Cd5 Hg1 Te6 (P31m) by PET-OMat-S (machine-learned potential) → elastic modulus C44 11.00 GPa, Hill-averaged Poisson ratio 0.323, polycrystalline longitudinal sound velocity 2.917 km/s, polycrystalline transverse sound velocity 1.492 km/s, Debye temperature (elastic) 150.1 K
Co4 Ga6 Ni1 Pt1 (I4/mmm), at p = 10 GPa by PET-OMat-S (machine-learned potential) → V/N 12.0 Å³ per atom
Br1 Cs2 I3 Rb2 (Cm) by r2SCAN meta-GGA → V/N 52.1 Å³ per atom
pyrite-type ZnO2, (001) biaxial strain, ε = -1.5% by r2SCAN meta-GGA → energy difference ΔE with respect to the unstrained lattice 3.836 meV/atom, average in-plane normal stress (+ tensile, − compressive) -4.380 GPa
Bi2 Cs1 F7 (Cmmm), at p = 7.5 GPa by r²SCAN0 → calculated minimum direct energy gap 5.970 eV
Mg2Zn2STe2Se (Pm) by DFT (PBEsol) (remark: doubtful) → ε(0) 9.5
InAlO2 (P63/mmc) by MS0 → calculated VBM–CBM gap 0.00 eV
Hf1 O8 Si1 Sn2 (C2/m) by r2SCAN meta-GGA → lowest ω_opt(Γ) (< 0 if imaginary) 70.60 cm^-1
Co2 Re1 Ti3 (P4/mmm) by DFT (PBEsol) → V/N 13.4 Å³ per atom
Ag1 S2 Y1 (P2/m) by DFT (PBEsol) → V/N 22.3 Å³ per atom
C1 Mn3 Zn1 (Pm-3m) by HSE06 hybrid DFT (remark: without LO-TO splitting) → top zone-centre optical mode 626 cm^-1
zinc-blende AlP (F-43m) by GFN1-xTB (tight binding) → V/N 21.5 Å³ per atom
Ca1 Ga3 Li1 Ru1 (R3m), (0001) biaxial strain, ε = -0.75% by OFR2 → DOS within ~0.2 eV of E_F 0.604 states/eV per atom
1T-NbSe2 (P-3m1) by GFN1-xTB (tight binding) → DOS within ~0.2 eV of E_F 1.211 states/eV per atom, mean Fermi speed 2.050 10⁵ m/s
Al2 Ga2 N3 Sb1 (Cmm2) by DFT (PBEsol) → E_form -0.28 eV/atom
Ir1 Ni1 Sn4 (P4/mmm) by DFT-LDA → DOS within ~0.2 eV of E_F 0.357 states/eV per atom
Sr2CdO2Br2 (C2/m) by WC → V/N 22.7 Å³ per atom
As1 Zr2 (I4/mmm) by r2SCAN meta-GGA → V/N 19.7 Å³ per atom
Ag1 Cl6 Cs1 Fr1 Tl1 (F-43m) by DFT (PBEsol) (remark: without LO-TO splitting) → top zone-centre optical mode 225 cm^-1
Al3 Ga1 N2 P2 (P3m1) by vdW-DF2 → incompressibility 96 GPa
Al1 Ga1 In1 Sb3 (Cmc2_1) by HSE06 hybrid DFT → calculated minimum direct energy gap 0.914 eV
O8 W2 Zr1 (C2/m) by rVV10 (remark: doubtful) → orientationally averaged effective hole mass (harmonic average) 2.894 mₑ
Cs4RbCuO2Te (P4/mmm) by r2SCAN meta-GGA (remark: doubtful) → orientationally averaged effective hole mass (harmonic average) 2.402 mₑ
Ba2RuCdO6 (C2/m) by r2SCAN meta-GGA (remark: doubtful: two programs disagree under PBEsol) → average distance d_avg from Ba to the 5 nearest atoms 2.842 Å